Simulation summary

Task: estimate the ωB97M-V//PBE0-D3(BJ) result for the gas-phase reaction Al(tBu)3 → AlH(tBu)2 + Me2C=CH2 (remark: not checked against measurements).
Answer: reaction enthalpy at 298 K 81.8 kJ/mol, Gibbs energy of reaction at 298 K and 1 bar 22 kJ/mol, Gibbs energy of reaction at 500 K and 1 bar -19 kJ/mol and Gibbs energy of reaction at 700 K and 1 bar -60 kJ/mol

Q: What does r²SCAN+rVV10//rev-vdW-DF2 give for adsorbed Al(CH3)3 on Ru(0001) with preadsorbed CH3 at 5.9 per nm² (1.02 nm² surface supercell) (remark: the same calculation in rev-vdW-DF2 missed its lab check on clean surfaces; the layer rearranges into a higher form than its reference, and a lower one may exist; an adsorbed state may be short-lived)?
A: The change in adsorption energy from the clean surface (positive if weaker) is 0.91 eV.

Task: estimate the HSE06 (relaxed in HSE06) result for holes self-trapped as a peroxide in the +2 charge state in amorphous gallium zinc oxide (Ga:Zn atomic ratio 1:1) (on atoms within a few Å of an O site at the top of the valence band, originally bonded to Zn at 1.86 Å, Ga at 1.97 Å, Zn at 2.01 Å, Zn at 2.01 Å) (remark: a learned potential made the glass; not checked against measurements, and a related check on crystals missed; one site in one model).
Answer: effective correlation energy U -0.44 eV

Q: What does HSE06 (partly with r²SCAN force constants) + T-matrix and Boltzmann transport give for an arsenic interstitial defect in Ge (1×10²⁰ cm⁻³ of defects in the -1 charge state, neglecting phonon-carrier scattering) (remark: the same calculation in r2SCAN missed its lab check on dopants that give free carriers; from a small supercell, whose images affect the defect strongly)?
A: The mean phonon-defect scattering rate (0.5 THz) is 0.10 ns⁻¹, the mean phonon-defect scattering rate (1 THz) is 3.0 ns⁻¹, the mean phonon-defect scattering rate (1.5 THz) is 56 ns⁻¹, the mean phonon-defect scattering rate (2 THz) is 120 ns⁻¹, the mean phonon-defect scattering rate (3 THz) is 90 ns⁻¹ and the mean phonon-defect scattering rate (4 THz) is 44 ns⁻¹.

Q: What does ωB97M-V//ωB97X-D3(BJ) give for the gas-phase dissociative electron attachment e⁻ + GeCl3(NMe2) → GeCl3⁻ + NMe2 (remark: not checked against measurements)?
A: The thermochemical threshold energy at 0 K is -0.83 eV.

Task: estimate the HSE06 ΔSCF on r²SCAN+rVV10 geometries result for a surface O atom (bonded to H, and to P of the adsorbate; accepting an H bond from O, donating an H bond to O; 1.4 Å above the adsorbate-free surface's top heavy atom) beside reacted PF5 (split into F4HOP (with OH from the slab, with no bond to the surface) and F (on Si)) on α-cristobalite SiO2(101) with 4.9 single silanols per nm² (coverage 0.61 per nm²) (remark: its lab check passed, but had no case like this; other products may be lower).
Answer: core-level O 1s binding energy (from the vacuum level of the adsorbate-free surface, calibrated to one measured line) 539.52 eV and core-level O 1s binding-energy shift (relative to the substrate's own line) 1.56 eV

Q: What does B3LYP-D4/C-PCM give for the aqueous cleavage of the Si-Si bond of Si(OH)3-SiH2OH (a cluster model of silicon) by F⁻ (3 further explicit waters, etchant at 1 mol/L, associative path) (remark: this method missed its lab check; a lower path may exist)?
A: The Gibbs energy rise at 25 °C (between the two points that set ωB97M-V's barrier) is 76.1 kJ/mol.

Task: estimate the transition-state theory on CCSD(T)//PBE0-D3(BJ) result for the gas-phase reaction RuHI2 → RuI + HI (remark: not checked against measurements; the saddle lies below the separated products; spin-orbit coupling is treated only roughly; the program warned about an electronic state).
Answer: log10 of the high-pressure rate constant in s⁻¹ (200 °C) -8.1, log10 of the high-pressure rate constant in s⁻¹ (300 °C) -3.8 and log10 of the high-pressure rate constant in s⁻¹ (400 °C) -0.8

Q: What does PBEsol on r²SCAN geometries give for an Be atom inserted into amorphous Si3N4 (q = +1, E_F = E_g/2 above the VBM, average of the lowest-energy sites of all cells) (remark: not checked against measurements; a learned potential made the glass; the guest binds to a flaw of the glass in some cells; charge or spin leaves the guest in some cells)?
A: The solution energy (against bulk Be) is -0.28 eV and the solution energy (against a free Be atom) is -4.26 eV.

Task: estimate the DD-RSH-CAM result for B on O's site in monoclinic HfO2 in P21/c (on the 4e site with 3 Hf + 1 O neighbours at a mean 2.19 Å) (remark: a further charge may be stable).
Answer: highest stable charge 5 e and lowest stable charge -3 e

Task: estimate the r²SCAN-D4//ωB97X-D3(BJ) result for the gas-phase dissociative electron attachment e⁻ + SiFCl3 → SiCl3 + F⁻ (remark: not checked against measurements).
Answer: thermochemical threshold energy at 0 K 3.14 eV

Task: estimate the ωB97M-V without VV10//ωB97X-D3(BJ) result for gaseous Co(allyl)(CO) (name: (allyl)(carbonyl)cobalt) (remark: not checked against measurements).
Answer: mean static electronic polarizability 12.8 Å³

Task: estimate the HSE06 ΔSCF on r²SCAN geometries result for an O atom (neighbours Zn at 1.99 Å (which has 4 O), Zn at 2.01 Å (3 O), Zn at 2.05 Å (4 O), In at 2.12 Å (5 O); 2.96 Å from the defect) at an O vacancy holding one H (charge -1; as H on metal; the missing O was bonded to 4 Zn; nearest metals Zn at 1.8 Å, Zn at 1.9 Å, Zn at 2.1 Å, Zn at 2.7 Å and Zn at 3.1 Å) in amorphous In-Zn-O with In:Zn = 1:5 (remark: not checked against measurements; a learned potential made the glass; it may ionize in a larger cell; metals trap two of the electrons, and in HSE06 such forms are almost never as stable as charge +1; without the cell's charged background, about 0.2 eV higher per unit of positive charge).
Answer: core-level O 1s binding-energy shift (relative to its element's mean in the defect-free film) -0.13 eV

Task: estimate the PBEsol on HSE06 geometries result for the aluminum vacancy in AlN (charge 0, spin 3/2, about C3v symmetry, nucleus: N with 3 Al at 1.86 to 1.88 Å, with the most spin, mean of 3 alike).
Answer: isotropic ¹⁴N hyperfine coupling a 7.54 MHz, axial ¹⁴N hyperfine coupling b (A∥ = a + 2b) 9.31 MHz, quadrupole coupling eQVzz/h of ¹⁴N 4.00 MHz and net spin on the atom (in its Voronoi cell) 0.630 electrons

Q: What does r²SCAN+rVV10 give for an isolated Cr atom on suspended defect-free single-layer h-BN, strained 4% biaxially in tension (at the energy maximum along the penetration reaction coordinate)?
A: The distance from the sheet's mid-plane is 0.29 Å, the Bader charge of Cr is 1.31 e, the Hirshfeld moment of Cr is 3.16 μB, the net spin moment is 4 μB, the shortest Cr-N distance is 1.83 Å and the shortest Cr-B distance is 2.15 Å.

Q: What does LC-ωPBE-D3(BJ)/SMD//B3LYP-D4 give for In-N bond breaking by HCl(aq) in InN modeled as an In(OH)2(H2O)-NHIn(OH)2(H2O) cluster (1 M pre-complexed etchant, +3 explicit H2O, new metal-ligand bond forms first) (remark: this method missed its lab check; no saddle was found, so a constrained structure stands in for it; includes the metal's uptake of water; the metal may hold too few waters; forms with a further bridge, which can be much lower, were left out)?
A: The Gibbs energy of the first transition state relative to the separated reactants (In-Cl forms, 25 °C) is -58.9 kJ/mol.

Task: estimate the rev-vdW-DF2 result for *H2O + *F → *HF + *OH on Co(0001) (remark: this method missed its lab check; the top lies below the separated reactants or products).
Answer: activation barrier from the separately adsorbed reactants 0.18 eV

Task: estimate the CCSD(T)//ωB97X-D3(BJ) result for the gas-phase dissociation AsH2(NEt2) → AsH(NEt2) + H (remark: not checked against measurements).
Answer: bond dissociation energy at 0 K 2.82 eV

Task: estimate the r²SCAN-D4//ωB97X-D3(BJ) result for the gas-phase dissociation InH2(NMe3) → InH(NMe3) + H (remark: not checked against measurements).
Answer: bond dissociation energy at 0 K 1.78 eV

Task: estimate the optB88-vdW on rev-vdW-DF2 geometries result for an ordered monolayer of the carboxylic acid C5H10O2 (R-COOH → RCOO* + H*, R = butyl, H* on a surface anion) on pristine (101) face of TiO2 in the anatase structure (remark: this kind of calculation missed its lab check; at one density or more, protons moved, so the layer isn't quite the equation's product).
Answer: packing density with the lowest energy per molecule (out of 2.58, 3.45 and 5.17) 2.58 molecules/nm²

Q: What does r²SCAN on HSE06 geometries give for antimony at the silicon position in sinoite (Si2N2O) (charge 0, spin 1/2, about C1 symmetry, nucleus: N with 2 Si at 1.69 Å and 1 Sb at 2.02 Å, 2.02 Å from the atom with the most spin)?
A: The quadrupole coupling eQVzz/h of ¹⁴N is -2.20 MHz and the net spin on the atom (in its Voronoi cell) is 0.223 electrons.

Q: What does rev-vdW-DF2//r²SCAN+rVV10 give for the reaction H* + H* → H2(g) (recombinative desorption) at the two atoms of one dimer (Si-H and Si-H) on H-covered Si(001)-2×1, with one Sb atom just under the site (surface cell area 2.36 nm²) (remark: r2SCAN+rVV10 missed its lab check on barriers; its electronic state is in doubt)?
A: The activation barrier is 2.09 eV and the reverse barrier (from the adsorbed products) is 1.02 eV.

Q: What does r²SCAN+rVV10 give for the etch step (*Si)2(*SiI)SiI + HI(g) → (*Si)(*SiI)SiI2 + *SiH (HI breaking the Si-Si back bond) on I-terminated Si(100)-(2×1) (one I per dimer atom) (1.18 nm² supercell) (remark: includes the strain of a crowded layer; its k-points omit Γ, so the gap may be too wide)?
A: The highest occupied level of the slab (before the step, relative to vacuum) is -5.53 eV and the lowest unoccupied level of the slab (before the step, relative to vacuum) is -4.13 eV.

Q: What does ωB97M-V/SMD//B3LYP-D4 give for the aqueous-phase H3O⁺-promoted hydrolysis of the Si–O linkage in a SiF3-OSi(NH2)3 cluster representing silicon oxynitride (associative attack at 1 molar etchant, with 3 more water molecules included explicitly) (remark: this method missed its lab check; in ωB97M-V/SMD it lies below a neighboring minimum, so is no barrier from that side)?
A: The Gibbs energy of the second transition state relative to the separated reactants (H transfer, 25 °C) is -13.7 kJ/mol.